With HSE06, we obtain for InCuF6 (space group P4_2nm) (element: Li) an avg. E_bind of interstitial Li of 5.93 eV per atom, a mean lithium intercalation potential of 5.93 V, a volumetric strain ΔV/V0 due to filling with Li of 1.2 %, a calculated band gap after filling with lithium of 4.64 eV and an average lithium insertion voltage of 5.93 V.
Calculations on SrMnP2O8 (space group C2/m) (element: Li) with r2SCAN+U yield an avg. E_bind of interstitial Li of 3.55 eV per atom, a mean lithium intercalation potential of 3.55 V, a volumetric strain ΔV/V0 due to filling with Li of 11.0 %, an incorporated Li content x (atoms/f.u.) of 2 and an energy of the Li-filled structure relative to competing phases of 29 meV atom⁻¹.